Simulation summary

When C24H31KN4O16 [P-1, no. 2] is calculated with r2SCAN+rVV10, the calculated least direct gap is 2.40 eV.

We ran DFT-r2SCAN on Ca6PdAg2 [Immm] and found that its volume is 30 Å³ per atom.